Calculated properties

PS$_2$Sc$_4$Si [Fmmm, #69] | DFT-PBEsol | V/N 18.0 Å³ per atom